| formula | symmetry | theory | result |
|---|---|---|---|
| rhombohedral Na6AmO6 | R-3, No. 148 | r2SCAN shifted to the HSE06 gap | RI at 589 nm (polarization ⊥ c) 1.93; real part of the refractive index for E ∥ c at 589 nm 1.92 |
| orthorhombic CsBBr4 | Cmcm, No. 63 | r2SCAN+rVV10 shifted to the HSE06 gap | na(589 nm) 1.66; refractive index along the b axis at 589 nm 1.68; real part of the refractive index for E ∥ c at 589 nm 1.66 |